CdZn2HgSe3Te (Cm) was studied in PBEsol, where its bulk elastic modulus equals 53 GPa.
Within HSE06, Cr4Ga (I4/m, #87) is found to have a theoretical band gap of 0.00 eV.
NiAs-type IrSn (+1% (11-20) biaxial strain) was studied in PBEsol, where its density of states N(E) averaged over approximately E_F ± 0.2 eV equals 0.384 states/eV per atom, its Fermi velocity averaged over the Fermi surface equals 7.927 10⁵ m/s, its E(ε) − E(0) equals 2.403 meV/atom and its mean in-plane stress σ_∥ (positive = tensile) equals 1.896 GPa.
Within r2SCAN, Ti3CoIr2Al6 (Cmmm, #65) (under 20 GPa pressure) is found to have a cell parameter a of 3.963 Å, a lattice parameter b of 11.88 Å, a c of 6.654 Å, a theoretical density of 7.938 g/cm^3, a ⟨d_NN⟩ of 2.506 Å and a shortest Ir–X distance (X in the first shell) of 2.451 Å.